{"compound": "TiSn3S5Se3", "space_group": "P1", "system": "neutral missing Se atom (site 2 of 3), 24-atom host supercell", "method": "optB86b-vdW", "density of states within about 0.4 eV of the Fermi energy [states/eV per atom]": 0.217}
{"compound": "Ru3CoAgAl5", "space_group": "Cm", "method": "GGA-PBEsol", "density of states within about 0.4 eV of the Fermi energy [states/eV per atom]": 0.531, "spin polarisation near the Fermi level [%]": -31.89, "largest local spin magnetic moment μ_spin [Bohr magnetons]": 1.775}
{"compound": "FeGa2Se4", "space_group": "I-42m", "method": "TM", "density of states within about 0.4 eV of the Fermi energy [states/eV per atom]": 0.204, "spin polarisation near the Fermi level [%]": -58.59, "largest local spin magnetic moment μ_spin [Bohr magnetons]": 3.222}
{"compound": "CSi3", "space_group": "Cmme", "method": "r²SCAN+rVV10", "density of states within about 0.4 eV of the Fermi energy [states/eV per atom]": 0.130}
{"compound": "Ca6ZnAl", "space_group": "C2/m", "system": "neutral Ca vacancy (12-fold site), 32-atom cell", "method": "r²SCAN", "density of states within about 0.4 eV of the Fermi energy [states/eV per atom]": 0.807}
{"compound": "CuCr2O4", "space_group": "Fd-3m", "system": "Ni substituting for Cr, 25% Ni", "method": "r²SCAN+rVV10", "density of states within about 0.4 eV of the Fermi energy [states/eV per atom]": 0.451, "spin polarisation near the Fermi level [%]": 99.35, "total spin magnetic moment of the cell [Bohr magnetons]": 8, "largest local spin magnetic moment μ_spin [Bohr magnetons]": 2.360}
{"compound": "Zr5SnGe2", "space_group": "Fmmm", "system": "Sb substituting for Ge, 1 in 8", "method": "HSE06", "density of states within about 0.4 eV of the Fermi energy [states/eV per atom]": 0.702}
{"compound": "LuCuZnAs2", "space_group": "P3m1", "system": "neutral missing Zn atom, 30-atom host supercell", "method": "GGA-PBEsol", "density of states within about 0.4 eV of the Fermi energy [states/eV per atom]": 0.200}
{"compound": "YVOSe2", "space_group": "C2/m", "method": "HSE06", "density of states within about 0.4 eV of the Fermi energy [states/eV per atom]": 0.019, "largest local spin magnetic moment μ_spin [Bohr magnetons]": 1.929}
{"compound": "MgTiFe4", "space_group": "F-43m", "system": "Mg-site Mn, 1-in-4 replacement", "method": "MVS", "remark": "doubtful", "density of states within about 0.4 eV of the Fermi energy [states/eV per atom]": 0.720, "spin polarisation near the Fermi level [%]": -57.44, "total spin magnetic moment of the cell [Bohr magnetons]": 35.41, "largest local spin magnetic moment μ_spin [Bohr magnetons]": 3.539}
{"compound": "Rb2VCl5Br", "space_group": "I4mm", "system": "vanadium-site In, 1-in-4 replacement", "method": "HSE12", "density of states within about 0.4 eV of the Fermi energy [states/eV per atom]": 0.003, "total spin magnetic moment of the cell [Bohr magnetons]": 2, "largest local spin magnetic moment μ_spin [Bohr magnetons]": 0.993}
{"compound": "Mg2Ga5", "space_group": "I4/mmm", "system": "Mg-site In, 1-in-12 replacement", "method": "GGA-PBEsol", "density of states within about 0.4 eV of the Fermi energy [states/eV per atom]": 0.279}
{"compound": "TaVSi2As2", "space_group": "P4mm", "system": "neutral As on the Si site, 24-atom host supercell", "method": "HSE06", "density of states within about 0.4 eV of the Fermi energy [states/eV per atom]": 0.191}
{"compound": "Ca2ScMoO6", "space_group": "C2/m", "system": "Mo-site vanadium, 1-in-4 replacement", "method": "r²SCAN+D3(BJ)", "density of states within about 0.4 eV of the Fermi energy [states/eV per atom]": 0.226, "spin polarisation near the Fermi level [%]": 81.75, "total spin magnetic moment of the cell [Bohr magnetons]": 3, "largest local spin magnetic moment μ_spin [Bohr magnetons]": 0.867}
{"compound": "Ba2Fe2OSe2F2", "space_group": "I4/mmm", "system": "neutral Fe self-interstitial, 36-atom host supercell", "method": "GGA-PBEsol", "density of states within about 0.4 eV of the Fermi energy [states/eV per atom]": 0.448, "spin polarisation near the Fermi level [%]": -59.73, "total spin magnetic moment of the cell [Bohr magnetons]": 33.83, "largest local spin magnetic moment μ_spin [Bohr magnetons]": 3.218}
{"compound": "V4SO7", "space_group": "Cm", "system": "distant dopant pair", "method": "r²SCAN", "density of states within about 0.4 eV of the Fermi energy [states/eV per atom]": 0.228, "spin polarisation near the Fermi level [%]": 93.84, "total spin magnetic moment of the cell [Bohr magnetons]": 8, "largest local spin magnetic moment μ_spin [Bohr magnetons]": 1.228}
{"compound": "Hf4GaC2Se", "space_group": "P-6m2", "system": "Ga-site Pb, 1-in-4 replacement", "method": "SG4", "density of states within about 0.4 eV of the Fermi energy [states/eV per atom]": 0.240}
{"compound": "Co5Ni3Ag2", "space_group": "P3m1", "system": "Cd substituting for Ag (next to 6 Ag, 3 Co and 3 Ni), 12.5% Cd", "method": "GGA-PBEsol", "density of states within about 0.4 eV of the Fermi energy [states/eV per atom]": 1.003, "spin polarisation near the Fermi level [%]": -63.92, "total spin magnetic moment of the cell [Bohr magnetons]": 41.22, "largest local spin magnetic moment μ_spin [Bohr magnetons]": 1.748}
{"compound": "chromium", "space_group": "Pm-3n", "system": "Ru at a substitutional site (12-fold site), 1-in-32 replacement", "method": "mBEEF", "density of states within about 0.4 eV of the Fermi energy [states/eV per atom]": 0.758}
{"compound": "Mg3NiIn3Ge2", "space_group": "P31m", "system": "neutral In vacancy, 27-atom cell", "method": "HSE06", "density of states within about 0.4 eV of the Fermi energy [states/eV per atom]": 0.281}
{"compound": "BaMg6Ag4", "space_group": "P-6m2", "method": "r²SCAN", "density of states within about 0.4 eV of the Fermi energy [states/eV per atom]": 0.516}
{"compound": "MgSc2Mn", "space_group": "P4/mmm", "system": "neutral C interstitial, 32-atom cell", "method": "GGA-PBEsol", "density of states within about 0.4 eV of the Fermi energy [states/eV per atom]": 0.950, "spin polarisation near the Fermi level [%]": -30.26, "total spin magnetic moment of the cell [Bohr magnetons]": 5.028, "largest local spin magnetic moment μ_spin [Bohr magnetons]": 1.452}
{"compound": "Sc2Nb3C4", "space_group": "C2/m", "method": "GGA-PBEsol", "density of states within about 0.4 eV of the Fermi energy [states/eV per atom]": 0.347}
{"compound": "Mo3RuN4", "space_group": "P-6m2", "system": "Mo-site Mn (site 4 of 4), 5.56% Mn substitution", "method": "r²SCAN", "density of states within about 0.4 eV of the Fermi energy [states/eV per atom]": 0.460, "spin polarisation near the Fermi level [%]": 3.53, "largest local spin magnetic moment μ_spin [Bohr magnetons]": 3.547}